HSE predicts that SrAg<sub>2</sub>F<sub>6</sub> (space group No. 63) has a largest magnitude of the magnetisation integrated over one Ag-centred atomic sphere of 0.59 μ_B and a largest magnitude of the magnetisation integrated over one F-centred atomic sphere of 0.14 μ_B.